{"compound": "RaHgAs2O7", "space_group": "P-1, no. 2", "method": "r²SCAN", "field gradient Vzz (Hg) [×10²¹ V/m²]": -32.3, "field gradient's asymmetry (Hg)": 0.88, "quadrupole coupling size (Hg) [MHz]": 302, "highest NQR line (Hg) [MHz]": 169}
{"compound": "La2RhAuGa", "space_group": "P21/m, no. 11", "method": "r²SCAN", "field gradient Vzz (Au) [×10²¹ V/m²]": 17.1, "field gradient's asymmetry (Au)": 0.19, "quadrupole coupling size (Au) [MHz]": 226, "highest NQR line (Au) [MHz]": 114}
{"compound": "Y3Mg2RhIr2In", "space_group": "Amm2, no. 38", "method": "r²SCAN", "field gradient Vzz (Ir) [×10²¹ V/m²]": 18.9, "field gradient's asymmetry (Ir)": 0.66, "quadrupole coupling size (Ir) [MHz]": 372, "highest NQR line (Ir) [MHz]": 199}
{"compound": "CaIr6Ga12", "space_group": "R-3m", "method": "r²SCAN", "field gradient Vzz (Ir) [×10²¹ V/m²]": 10.0, "field gradient's asymmetry (Ir)": 0.95}
{"compound": "CuAuZn", "space_group": "I4mm, no. 107", "method": "r²SCAN", "field gradient Vzz (Au) [×10²¹ V/m²]": -9.76, "field gradient's asymmetry (Au)": 0.00}
{"compound": "Pd4PtAu", "space_group": "P4/mmm, no. 123", "method": "r²SCAN", "field gradient Vzz (Pt) [×10²¹ V/m²]": -0.26, "field gradient's asymmetry (Pt)": 0.00, "field gradient Vzz (Au) [×10²¹ V/m²]": 1.42, "field gradient's asymmetry (Au)": 0.00, "quadrupole coupling size (Au) [MHz]": 18.8, "highest NQR line (Au) [MHz]": 9.39}
{"compound": "Ta2V3Ir", "space_group": "P63/mmc, no. 194", "method": "r²SCAN", "field gradient Vzz (Ir) [×10²¹ V/m²]": -14.5, "field gradient's asymmetry (Ir)": 0.00}
{"compound": "CsBiHgTe3", "space_group": "Cmcm, no. 63", "method": "r²SCAN+rVV10", "field gradient Vzz (Hg) [×10²¹ V/m²]": -12.5, "field gradient's asymmetry (Hg)": 0.66, "quadrupole coupling size (Hg) [MHz]": 117, "highest NQR line (Hg) [MHz]": 62.8}
{"compound": "MoPt6Au", "space_group": "P4/mmm", "method": "r²SCAN", "field gradient Vzz (Au) [×10²¹ V/m²]": 7.29, "field gradient's asymmetry (Au)": 0.00, "quadrupole coupling size (Au) [MHz]": 96.4, "highest NQR line (Au) [MHz]": 48.2}
{"compound": "Ni2MnIrO8", "space_group": "Cmmm, no. 65", "method": "r²SCAN+U", "field gradient Vzz (Ir) [×10²¹ V/m²]": -21.8, "field gradient's asymmetry (Ir)": 0.24, "quadrupole coupling size (Ir) [MHz]": 430, "highest NQR line (Ir) [MHz]": 217}
{"compound": "Y4Ag", "space_group": "I4/mmm", "method": "r²SCAN", "field gradient Vzz (Ag) [×10²¹ V/m²]": -0.92, "field gradient's asymmetry (Ag)": 0.32}
{"compound": "HgCdSe2", "space_group": "Pmn21, no. 31", "method": "r²SCAN+rVV10", "field gradient Vzz (Hg) [×10²¹ V/m²]": -1.07, "field gradient's asymmetry (Hg)": 0.70, "quadrupole coupling size (Hg) [MHz]": 10.0, "highest NQR line (Hg) [MHz]": 5.40}
{"compound": "Fe2RhAu", "space_group": "P4/mmm", "method": "r²SCAN", "field gradient Vzz (Rh) [×10²¹ V/m²]": 0.87, "field gradient Vzz (Au) [×10²¹ V/m²]": 11.4, "field gradient's asymmetry (Au)": 0.00}
{"compound": "AuGeSe3", "space_group": "C2/m, no. 12", "method": "r²SCAN+rVV10", "field gradient Vzz (Au) [×10²¹ V/m²]": 26.7, "field gradient's asymmetry (Au)": 0.21, "quadrupole coupling size (Au) [MHz]": 354, "highest NQR line (Au) [MHz]": 178}
{"compound": "Pt3Au", "space_group": "Pm-3m, no. 221", "method": "r²SCAN", "field gradient Vzz (Pt) [×10²¹ V/m²]": 4.05, "field gradient's asymmetry (Pt)": 0.00, "field gradient Vzz (Au) [×10²¹ V/m²]": 0.00}
{"compound": "Sr3AuZn3", "space_group": "C2/m", "method": "r²SCAN", "field gradient Vzz (Au) [×10²¹ V/m²]": 23.8, "field gradient's asymmetry (Au)": 0.15, "quadrupole coupling size (Au) [MHz]": 315, "highest NQR line (Au) [MHz]": 158}
{"compound": "NiRu2Pt2", "space_group": "I4/mmm", "method": "r²SCAN", "field gradient Vzz (Pt) [×10²¹ V/m²]": 7.44, "field gradient's asymmetry (Pt)": 0.00}
{"compound": "Mg8NiAu2", "space_group": "C2/m, no. 12", "method": "r²SCAN", "field gradient Vzz (Au) [×10²¹ V/m²]": 8.42, "field gradient's asymmetry (Au)": 0.99, "quadrupole coupling size (Au) [MHz]": 111, "highest NQR line (Au) [MHz]": 64.1}
{"compound": "Y2Pt6CuB", "space_group": "R-3m, no. 166", "method": "r²SCAN", "field gradient Vzz (Pt) [×10²¹ V/m²]": -30.3, "field gradient's asymmetry (Pt)": 0.12}
{"compound": "Mg2Pd4AuTe", "space_group": "R-3m, no. 166", "method": "r²SCAN", "field gradient Vzz (Au) [×10²¹ V/m²]": 2.28, "field gradient's asymmetry (Au)": 0.00, "quadrupole coupling size (Au) [MHz]": 30.2, "highest NQR line (Au) [MHz]": 15.1}
{"compound": "CaPt4Zn8", "space_group": "I4/mmm, no. 139", "method": "r²SCAN", "field gradient Vzz (Pt) [×10²¹ V/m²]": -19.3, "field gradient's asymmetry (Pt)": 0.08}
{"compound": "PbCuHgO4", "space_group": "Imma", "method": "r²SCAN+U", "field gradient Vzz (Hg) [×10²¹ V/m²]": 13.9, "field gradient's asymmetry (Hg)": 0.18, "quadrupole coupling size (Hg) [MHz]": 130, "highest NQR line (Hg) [MHz]": 65.2}
{"compound": "Ti2Mn2RhIrGa2", "space_group": "P-4m2, no. 115", "method": "r²SCAN", "field gradient Vzz (Ir) [×10²¹ V/m²]": -1.25, "field gradient's asymmetry (Ir)": 0.00, "quadrupole coupling size (Ir) [MHz]": 24.6, "highest NQR line (Ir) [MHz]": 12.3}
{"compound": "HgTiTeO6", "space_group": "P-31c, no. 163", "method": "r²SCAN", "field gradient Vzz (Hg) [×10²¹ V/m²]": -1.80, "field gradient's asymmetry (Hg)": 0.00, "quadrupole coupling size (Hg) [MHz]": 16.8, "highest NQR line (Hg) [MHz]": 8.42}
{"compound": "HfFeIr4Zn2", "space_group": "P4/mmm, no. 123", "method": "r²SCAN", "field gradient Vzz (Ir) [×10²¹ V/m²]": -2.92, "field gradient's asymmetry (Ir)": 0.74, "quadrupole coupling size (Ir) [MHz]": 57.7, "highest NQR line (Ir) [MHz]": 31.4}
{"compound": "SrLa3Au4", "space_group": "P4/mmm, no. 123", "method": "r²SCAN", "field gradient Vzz (Au) [×10²¹ V/m²]": 3.41, "field gradient's asymmetry (Au)": 0.59, "quadrupole coupling size (Au) [MHz]": 45.1, "highest NQR line (Au) [MHz]": 23.8}
{"compound": "Hg2(HF2)F4", "space_group": "C2/m, no. 12", "method": "r²SCAN", "field gradient Vzz (Hg) [×10²¹ V/m²]": 13.4, "field gradient's asymmetry (Hg)": 0.96, "quadrupole coupling size (Hg) [MHz]": 125, "highest NQR line (Hg) [MHz]": 71.5}
{"compound": "Ti2IrSe6", "space_group": "C2/m, no. 12", "method": "r²SCAN+rVV10", "field gradient Vzz (Ir) [×10²¹ V/m²]": 12.4, "field gradient's asymmetry (Ir)": 0.11}
{"compound": "Au2PtAl", "space_group": "P4mm, no. 99", "method": "r²SCAN", "field gradient Vzz (Pt) [×10²¹ V/m²]": 7.09, "field gradient's asymmetry (Pt)": 0.00, "quadrupole coupling size (Al) [MHz]": 0.234}
{"compound": "Rb3AuPb4", "space_group": "Pmmn, no. 59", "method": "r²SCAN", "field gradient Vzz (Au) [×10²¹ V/m²]": -38.1, "field gradient's asymmetry (Au)": 0.12, "quadrupole coupling size (Au) [MHz]": 503, "highest NQR line (Au) [MHz]": 252}
{"compound": "Ca3IrIn3Ge2", "space_group": "P-62m", "method": "r²SCAN", "field gradient Vzz (Ir) [×10²¹ V/m²]": 6.54, "field gradient's asymmetry (Ir)": 0.00}
{"compound": "SrPt4Bi12", "space_group": "Im-3, no. 204", "method": "r²SCAN+rVV10", "field gradient Vzz (Pt) [×10²¹ V/m²]": 1.05, "field gradient's asymmetry (Pt)": 0.00}